DFT results

[MACE-MPA-0 (machine-learned potential)] TiPbSe3 (space group Amm2, No. 38): formation energy from the elements = -0.71 eV atom⁻¹
[OFR2] SnSiO4 (space group R3m) (remark: doubtful: the cells may differ in a second way, such as a distortion that only some of them made, so their differences needn't come from the stated change): atomic volume = 17.4 Å3/atom